## hexagonal molybdenum iron silicide Mo2Fe3Si (space group P63/mmc)
DFT-r2SCAN results
shear modulus: 124 GPa
Young's modulus: 312 GPa

## Au6Hg5 (space group P63/mcm)
DFT-r2SCAN results
shear modulus: 22 GPa
Young's modulus: 62 GPa

## triclinic calcium silver magnesium fluoride CaAg24Mg7F48 (space group P-1)
DFT-r2SCAN results
shear modulus: 17 GPa
Young's modulus: 46 GPa

## half-Heusler LiInSn (space group F-43m)
DFT-r2SCAN results
shear modulus: 24 GPa
Young's modulus: 59 GPa

## monoclinic intermetallic Sr4RhPt (space group C2/c)
DFT-r2SCAN results
shear modulus: 13 GPa
Young's modulus: 35 GPa

## Sr3Cu20Sb11 (space group F-43m)
DFT-r2SCAN results
shear modulus: 30 GPa
Young's modulus: 78 GPa

## monoclinic CuSbS3 (space group P21/c)
r²SCAN+rVV10 results
shear modulus: 12 GPa
Young's modulus: 33 GPa

## orthorhombic Ag2SnTeS2 (space group Imm2)
r²SCAN+rVV10 results
shear modulus: 11 GPa
Young's modulus: 31 GPa

## Heusler Co2TiSn (space group Fm-3m)
DFT-r2SCAN results
shear modulus: 92 GPa
Young's modulus: 234 GPa

## orthorhombic cerium iron carbide Ce3FeC3 (space group Cmcm)
DFT-r2SCAN results
shear modulus: 56 GPa
Young's modulus: 143 GPa

## tetragonal niobium monoarsenide (NbAs) (space group I41md)
DFT-r2SCAN results
shear modulus: 97 GPa
Young's modulus: 245 GPa

## monoclinic arsenic monosulfide (As4S4) (space group C2/c)
DFT-r2SCAN results
shear modulus: 3 GPa
Young's modulus: 8 GPa

## cubic intermetallic Ti6ZnSn (space group Pm-3)
DFT-r2SCAN results
shear modulus: 62 GPa
Young's modulus: 157 GPa

## monoclinic zirconium bismuth telluride Zr3BiTe (space group P21/m)
r²SCAN+rVV10 results
shear modulus: 43 GPa
Young's modulus: 109 GPa

## hexagonal Sc3SbN2 (space group P63/mmc)
r²SCAN+rVV10 results
shear modulus: 85 GPa
Young's modulus: 212 GPa

## triclinic bismuth zirconium oxide BiZrO4 (space group P-1)
r²SCAN+D4 results
shear modulus: 61 GPa
Young's modulus: 160 GPa